First-principles data

Calculations on In2AlN3 (Cmc21) (anion: N) with HSE yield an energy of hydrolysis to NH3 of -1.18 eV per H₂O. With HSE, we obtain for beta-NaFeO2-type zinc germanium nitride (anion: N) an energy of hydrolysis to NH3 of -0.41 eV per H₂O. With r²SCAN, we obtain for MgZrN2 (No. 141) (anion: N) an energy of hydrolysis to NH3 of -1.71 eV per H₂O. Calculations on ditungsten trinitride (No. 8) (anion: N) with r²SCAN yield an energy of hydrolysis to NH3 of -0.86 eV per H₂O. With r²SCAN, we obtain for Li2HfN2 (P-3m1) (anion: N) an energy of hydrolysis to NH3 of -2.23 eV per H₂O. Calculations on Y2Zr2N3 (C2/m) (anion: N) with r²SCAN yield an energy of hydrolysis to NH3 of -3.85 eV per H₂O. Calculations on Y2ScN3 (P-3m1) (anion: N) with r²SCAN yield an energy of hydrolysis to NH3 of -1.83 eV per H₂O. Calculations on GaTi8N4 (No. 87) (anion: N) with r²SCAN yield an energy of hydrolysis to NH3 of -2.33 eV per H₂O.